DFT results

Mg$_{2}$ZnCuO$_{4}$ (Pm); RPBE; density of states within about 0.4 eV of the Fermi level 0.349 states/eV per atom; spin polarisation near the Fermi level -62.67 %; largest spin moment on one atom 0.575 μB
Fe$_{2}$SeTe(11$\bar{2}$0) slab (P$\bar{6}$m2), film thickness 8.0 Å; GGA-PBE; surface energy 0.48 J/m²
3R-niobium disulfide (R3m); PBE+D3(BJ); density of states within about 0.2 eV of the Fermi level 0.860 states/eV per atom; mean Fermi velocity 2.492 10⁵ m/s
InScZnO$_{4}$ (R3m), V$_{Zn}^{0}$, 28-atom supercell, elemental reference states; GGA-PBEsol; formation energy 5.86 eV
YHfNi4 (F-43m); vdW-DF-C09; longitudinal speed of sound in a polycrystal 5.238 km/s; transverse speed of sound in a polycrystal 2.744 km/s; elastic Debye temperature 380.6 K
Co$_{2}$NiAl (I4/mmm), Pd$_{Ni}$, 1 out of 8; GGA-PBEsol; substitution energy 0.14 eV
Mg$_{2}$Cd$_{2}$SeS$_{3}$ (Cm); GGA-PBEsol; mean electronic relative permittivity 5.252; long-wavelength refractive index (mean over directions) 2.292
orthorhombic dinickel silicide(100) slab, film thickness 5.0 Å; GGA-PBE; density of states within about 0.2 eV of the Fermi level 0.732 states/eV per atom
Cu$_{2}$NiSn(100) slab (Pmmn), film thickness 6.4 Å; GGA-PBEsol; work function 4.67 eV
SnSiO$_{4}$(010) slab (Cmmm), film thickness 12.9 Å; r²SCAN; calculated smallest direct gap 2.262 eV
NaSbN$_{2}$ (I$\bar{4}$2d); GGA-PBEsol (remark: doubtful); static dielectric constant 11.0
YAlO3 (Imma), Cd substituting for Y, 1 in 8; r²SCAN; calculated widest gap near the Fermi level 4.901 eV; calculated gap between filled and empty levels 0.000 eV